First-principles data

We ran HSE06 ΔSCF on r²SCAN+rVV10 geometries on a surface Zr atom (bonded to 6 O, and to O of the adsorbate; 1.5 Å below the adsorbate-free surface's top heavy atom) beside intact adsorbed acetic acid on hydroxylated monoclinic ZrO$_2$($\bar{1}$11) surface (4.5 bridging OH/nm²) (adsorbate coverage of 0.75 per nm²) (remark: its lab check passed, but had no case like this; its calibration, in a metal, may not carry over; at best metastable, as a reacted form is lower; a bond of the surface opens; less sure for a transition metal in a compound) and found that its Zr 3d5/2 BE (vs. E$_{vac}$ of the adsorbate-free surface, one-point calibration to experiment) is 186.23 eV.